First-principles data

HSE06 with spin–orbit coupling predicts that electrons in the conduction band of tetragonal BeZn3Te4 (I-42m) has a thermoelectric power (TEP) at 300 K with doping of 1e+18 per cubic centimetre of -466 uV/K, a thermoelectric power (TEP) at 300 K with doping of 1e+19 per cubic centimetre of -283 uV/K, a thermoelectric power (TEP) at 300 K with doping of 1e+20 per cubic centimetre of -145 uV/K and a thermoelectric power (TEP) at 300 K with doping of 1e+21 per cubic centimetre of -58 uV/K. r2SCAN with spin–orbit coupling gives p-type conduction in hexagonal In2SrN2 (P6_3/mmc) (remark: The undoped crystal's own electrons and holes change the coefficient by 10 μV/K or more up to 10¹⁹ per cm³ at 900 K, and the second set's often at heavier doping and lower temperature too. Those values hang on the gap, and on giving electrons and holes the same relaxation time. r2SCAN usually makes a gap too narrow. HSE06 gives these bands a gap of 1.12 eV) a thermoelectric power (TEP) at 300 K with doping of 1e+21 per cubic centimetre of 32 uV/K. HSE06 with spin–orbit coupling predicts that p-type conduction in orthorhombic Ga2Ca5Sb6 (Pbam) has a thermoelectric power (TEP) at 300 K with doping of 1e+21 per cubic centimetre of 8 uV/K. r2SCAN with spin–orbit coupling gives electrons in the conduction band of monoclinic Cu2P7 (C2/m) (remark: The undoped crystal's own electrons and holes change the coefficient by 10 μV/K or more up to 10¹⁹ per cm³ at 900 K, and the second set's often at heavier doping and lower temperature too. Those values hang on the gap, and on giving electrons and holes the same relaxation time. r2SCAN usually makes a gap too narrow) a thermoelectric power (TEP) at 300 K with doping of 1e+21 per cubic centimetre of -40 uV/K. r2SCAN with spin–orbit coupling gives holes in KLaFe(CN)6 (P-31c) (remark: The holes are so heavy that they may hop rather than move in bands, which the calculation assumes) a thermoelectric power (TEP) at 300 K with doping of 1e+21 per cubic centimetre of 120 uV/K. r2SCAN with spin–orbit coupling predicts that electrons in the conduction band of monoclinic Bi2Se3 (P2_1/m) (remark: The undoped crystal's own electrons and holes change the coefficient by 10 μV/K or more up to 10¹⁸ per cm³ at 600 K and up to 10¹⁹ at 900 K, and the second set's often at heavier doping and lower temperature too. Those values hang on the gap, and on giving electrons and holes the same relaxation time. r2SCAN usually makes a gap too narrow. HSE06 gives these bands a gap of 0.62 eV) has a thermoelectric power (TEP) at 300 K with doping of 1e+21 per cubic centimetre of -11 uV/K. HSE06 with spin–orbit coupling predicts that holes in KB3H8 (P21/m) has a thermoelectric power (TEP) at 300 K with doping of 1e+18 per cubic centimetre of 744 uV/K, a thermoelectric power (TEP) at 300 K with doping of 1e+19 per cubic centimetre of 546 uV/K, a thermoelectric power (TEP) at 300 K with doping of 1e+20 per cubic centimetre of 352 uV/K and a thermoelectric power (TEP) at 300 K with doping of 1e+21 per cubic centimetre of 176 uV/K. HSE06 with spin–orbit coupling predicts that p-type conduction in tetragonal HfGeTe (P4/nmm) has a thermoelectric power (TEP) at 300 K with doping of 1e+18 per cubic centimetre of -2 uV/K, a thermoelectric power (TEP) at 300 K with doping of 1e+19 per cubic centimetre of -2 uV/K and a thermoelectric power (TEP) at 300 K with doping of 1e+21 per cubic centimetre of -7 uV/K. r2SCAN with spin–orbit coupling gives electrons in the conduction band of monoclinic CuRb3O2 (P2_1/c) a thermoelectric power (TEP) at 300 K with doping of 1e+21 per cubic centimetre of -22 uV/K. HSE06 with spin–orbit coupling predicts that electrons in the conduction band of hexagonal ZnS (P6_3mc) has a thermoelectric power (TEP) at 300 K with doping of 1e+18 per cubic centimetre of -289 uV/K, a thermoelectric power (TEP) at 300 K with doping of 1e+19 per cubic centimetre of -117 uV/K and a thermoelectric power (TEP) at 300 K with doping of 1e+20 per cubic centimetre of -30 uV/K. HSE06 with spin–orbit coupling gives holes in YAlTeO6 (P-31c) a thermoelectric power (TEP) at 300 K with doping of 1e+18 per cubic centimetre of 764 uV/K, a thermoelectric power (TEP) at 300 K with doping of 1e+19 per cubic centimetre of 566 uV/K, a thermoelectric power (TEP) at 300 K with doping of 1e+20 per cubic centimetre of 367 uV/K and a thermoelectric power (TEP) at 300 K with doping of 1e+21 per cubic centimetre of 171 uV/K. r2SCAN with spin–orbit coupling predicts that p-type conduction in monoclinic PtTa2Se7 (C2/m) (remark: The undoped crystal's own electrons and holes change the coefficient by 10 μV/K or more up to 10²⁰ per cm³ at 300 K, up to 10²¹ at 600 K and up to 10²¹ at 900 K, and the second set's often at heavier doping and lower temperature too. Those values, of which some even have their sign reversed, hang on the overlap, and on giving electrons and holes the same relaxation time. r2SCAN can close a real gap) has a thermoelectric power (TEP) at 300 K with doping of 1e+18 per cubic centimetre of -7 uV/K and a thermoelectric power (TEP) at 300 K with doping of 1e+19 per cubic centimetre of -8 uV/K. HSE06 with spin–orbit coupling predicts that holes in BaNbO2N (P4mm) has a thermoelectric power (TEP) at 300 K with doping of 1e+18 per cubic centimetre of 711 uV/K, a thermoelectric power (TEP) at 300 K with doping of 1e+19 per cubic centimetre of 514 uV/K, a thermoelectric power (TEP) at 300 K with doping of 1e+20 per cubic centimetre of 331 uV/K and a thermoelectric power (TEP) at 300 K with doping of 1e+21 per cubic centimetre of 187 uV/K. HSE06 with spin–orbit coupling gives p-type conduction in rhombohedral SnZnO3 (R-3c) a thermoelectric power (TEP) at 300 K with doping of 1e+18 per cubic centimetre of 733 uV/K, a thermoelectric power (TEP) at 300 K with doping of 1e+19 per cubic centimetre of 535 uV/K, a thermoelectric power (TEP) at 300 K with doping of 1e+20 per cubic centimetre of 337 uV/K and a thermoelectric power (TEP) at 300 K with doping of 1e+21 per cubic centimetre of 146 uV/K. HSE06 with spin–orbit coupling gives electrons in the conduction band of hexagonal CuLa3SiSe7 (P6_3) a thermoelectric power (TEP) at 300 K with doping of 1e+21 per cubic centimetre of -17 uV/K. HSE06 with spin–orbit coupling predicts that electrons in the conduction band of tetragonal Ru5Ta3B2 (P4/mbm) has a thermoelectric power (TEP) at 300 K with doping of 1e+20 per cubic centimetre of -6 uV/K and a thermoelectric power (TEP) at 300 K with doping of 1e+21 per cubic centimetre of -2 uV/K. HSE06 with spin–orbit coupling gives electrons in the conduction band of monoclinic SnZnO2 (C2/m) a thermoelectric power (TEP) at 300 K with doping of 1e+21 per cubic centimetre of -26 uV/K. r2SCAN with spin–orbit coupling gives p-type conduction in orthorhombic WY2O6 (P2_12_12_1) (remark: The holes are so heavy that they may hop rather than move in bands, which the calculation assumes) a thermoelectric power (TEP) at 300 K with doping of 1e+18 per cubic centimetre of 690 uV/K, a thermoelectric power (TEP) at 300 K with doping of 1e+19 per cubic centimetre of 491 uV/K, a thermoelectric power (TEP) at 300 K with doping of 1e+20 per cubic centimetre of 293 uV/K and a thermoelectric power (TEP) at 300 K with doping of 1e+21 per cubic centimetre of 107 uV/K. r2SCAN with spin–orbit coupling gives electrons in Bi2Ge3Se6 (R3m) (remark: The undoped crystal's own electrons and holes change the coefficient by 10 μV/K or more up to 10²¹ per cm³ at 300 K, up to 10²¹ at 600 K and up to 10²¹ at 900 K, and the second set's often at heavier doping and lower temperature too. Those values hang on the overlap, and on giving electrons and holes the same relaxation time. r2SCAN can close a real gap. HSE06 gives these bands no gap) a thermoelectric power (TEP) at 300 K with doping of 1e+21 per cubic centimetre of -1 uV/K. HSE06 with spin–orbit coupling predicts that p-type conduction in rhombohedral ordered CdTe0.8S0.2 (R3m) has a thermoelectric power (TEP) at 300 K with doping of 1e+21 per cubic centimetre of 28 uV/K. HSE06 with spin–orbit coupling predicts that p-type conduction in orthorhombic HgNaPO4 (Cmcm) has a thermoelectric power (TEP) at 300 K with doping of 1e+18 per cubic centimetre of 681 uV/K, a thermoelectric power (TEP) at 300 K with doping of 1e+19 per cubic centimetre of 483 uV/K, a thermoelectric power (TEP) at 300 K with doping of 1e+20 per cubic centimetre of 292 uV/K and a thermoelectric power (TEP) at 300 K with doping of 1e+21 per cubic centimetre of 129 uV/K. HSE06 with spin–orbit coupling predicts that electrons in La3MgAlS7 (P63) has a thermoelectric power (TEP) at 300 K with doping of 1e+21 per cubic centimetre of -8 uV/K. HSE06 with spin–orbit coupling gives p-type conduction in orthorhombic Mg2CuLaS4 (Cmcm) a thermoelectric power (TEP) at 300 K with doping of 1e+21 per cubic centimetre of 48 uV/K. r2SCAN with spin–orbit coupling gives p-type conduction in monoclinic Nb7LaO12 (P2_1/c) (remark: The undoped crystal's own electrons and holes change the coefficient by 10 μV/K or more up to 10¹⁹ per cm³ at 600 K and up to 10²⁰ at 900 K, and the second set's often at heavier doping and lower temperature too. Those values hang on the gap, and on giving electrons and holes the same relaxation time. r2SCAN usually makes a gap too narrow) a thermoelectric power (TEP) at 300 K with doping of 1e+21 per cubic centimetre of 46 uV/K. r2SCAN with spin–orbit coupling predicts that electrons in the conduction band of monoclinic AsTeSe3 (P2_1/m) (remark: The undoped crystal's own electrons and holes change the coefficient by 10 μV/K or more up to 10²¹ per cm³ at 300 K, up to 10²¹ at 600 K and up to 10²¹ at 900 K, and the second set's often at heavier doping and lower temperature too. Those values, of which some even have their sign reversed, hang on the overlap, and on giving electrons and holes the same relaxation time. r2SCAN can close a real gap. HSE06 gives these bands no gap) has a thermoelectric power (TEP) at 300 K with doping of 1e+18 per cubic centimetre of 2 uV/K and a thermoelectric power (TEP) at 300 K with doping of 1e+19 per cubic centimetre of 2 uV/K. r2SCAN with spin–orbit coupling gives p-type conduction in rhombohedral InZn4As3 (R-3m) (remark: The undoped crystal's own electrons and holes change the coefficient by 10 μV/K or more up to 10²¹ per cm³ at 300 K, up to 10²¹ at 600 K and up to 10²¹ at 900 K, and the second set's often at heavier doping and lower temperature too. Those values, of which some even have their sign reversed, hang on the overlap, and on giving electrons and holes the same relaxation time. r2SCAN can close a real gap. HSE06 gives these bands no gap) a thermoelectric power (TEP) at 300 K with doping of 1e+21 per cubic centimetre of 0 uV/K. HSE06 with spin–orbit coupling predicts that p-type conduction in rhombohedral ZnGeAsP (R3m) has a thermoelectric power (TEP) at 300 K with doping of 1e+18 per cubic centimetre of -8 uV/K, a thermoelectric power (TEP) at 300 K with doping of 1e+19 per cubic centimetre of 170 uV/K, a thermoelectric power (TEP) at 300 K with doping of 1e+20 per cubic centimetre of 110 uV/K and a thermoelectric power (TEP) at 300 K with doping of 1e+21 per cubic centimetre of 29 uV/K. HSE06 with spin–orbit coupling gives electrons in the conduction band of tuite (Ca3P2O8) a thermoelectric power (TEP) at 300 K with doping of 1e+18 per cubic centimetre of -421 uV/K, a thermoelectric power (TEP) at 300 K with doping of 1e+19 per cubic centimetre of -233 uV/K, a thermoelectric power (TEP) at 300 K with doping of 1e+20 per cubic centimetre of -121 uV/K and a thermoelectric power (TEP) at 300 K with doping of 1e+21 per cubic centimetre of -59 uV/K. HSE06 with spin–orbit coupling predicts that electrons in the conduction band of orthorhombic NH4Al(CO3)(OH)2 (Pnma) has a thermoelectric power (TEP) at 300 K with doping of 1e+21 per cubic centimetre of -37 uV/K. HSE06 with spin–orbit coupling gives electrons in the conduction band of monoclinic Ta3O6N (Cm) a thermoelectric power (TEP) at 300 K with doping of 1e+21 per cubic centimetre of -11 uV/K. r2SCAN with spin–orbit coupling gives electrons in Hf2CuGe4 (Cmcm) (remark: The undoped crystal's own electrons and holes change the coefficient by 10 μV/K or more up to 10²⁰ per cm³ at 300 K, up to 10²¹ at 600 K and up to 10²¹ at 900 K, and the second set's often at heavier doping and lower temperature too. Those values, of which some even have their sign reversed, hang on the overlap, and on giving electrons and holes the same relaxation time) a thermoelectric power (TEP) at 300 K with doping of 1e+18 per cubic centimetre of 6 uV/K and a thermoelectric power (TEP) at 300 K with doping of 1e+19 per cubic centimetre of 6 uV/K. HSE06 with spin–orbit coupling predicts that electrons in the conduction band of trigonal CeLi2P2 (P-3m1) (remark: The electrons are so heavy that they may hop rather than move in bands, which the calculation assumes) has a thermoelectric power (TEP) at 300 K with doping of 1e+18 per cubic centimetre of -748 uV/K, a thermoelectric power (TEP) at 300 K with doping of 1e+19 per cubic centimetre of -550 uV/K, a thermoelectric power (TEP) at 300 K with doping of 1e+20 per cubic centimetre of -354 uV/K and a thermoelectric power (TEP) at 300 K with doping of 1e+21 per cubic centimetre of -175 uV/K.